Simulation summary

Within r²SCAN, a neutral Zn monovacancy in rhombohedral YCo<sub>2</sub>Zn in R3m, #160 (calculated in a cell of 32 atoms) is found to have a density of states within about 0.4 eV of the Fermi level of 0.496 states/eV per atom, a spin polarisation near the Fermi level of 1.46 %, a net spin moment of the cell of 22.38 μB and a largest spin moment on one atom of 1.786 μB.
Within SOGGA, a nanosheet of monoclinic Bi<sub>2</sub>In<sub>2</sub>Sb<sub>2</sub>Te<sub>9</sub> in C2/m, #12 (1L nanosheet) (remark: doubtful: it includes the strain energy of another functional's geometry) is found to have a formation energy of -0.14 eV per atom.